First-principles data

With DFT (r2SCAN), we obtain for wurtzite-structure AlN containing 16.7 at.% magnesium and 16.7 at.% silicon relative to total cations ((0001) film at -2% biaxial strain, one quasi-random Al32Mg8Si8N48 cell) (remark: the same calculation in r2SCAN+rVV10 missed its lab check) a thickness-mode electromechanical coupling coefficient kt² of 3.3 %. Calculations on cation-deficient wurtzite GaN with 6.25% of cation sites vacant to compensate Si on 18.8% of cation sites (stress-free, one quasi-random Ga36Si9N48 cell) with DFT (LDA) (remark: not checked against measurements) yield a thickness-mode electromechanical coupling coefficient kt² of 2.1 %. With DFT-PBEsol, we obtain for Y-doped wurtzite AlN with Y on 33.3% of cation sites ((0001) film at +1% biaxial strain, one quasi-random Al32Y16N48 cell) (remark: the same calculation in r2SCAN+rVV10 missed its lab check) a thickness-mode electromechanical coupling coefficient kt² of 17.9 %. Calculations on wurtzite-structure GaN containing 6.25 at.% zinc and 2.08 at.% molybdenum relative to total cations (stress-free, one quasi-random Ga44Zn3MoN48 cell) with DFT (r2SCAN) (remark: not checked against measurements) yield a thickness-mode electromechanical coupling coefficient kt² of 1.2 %.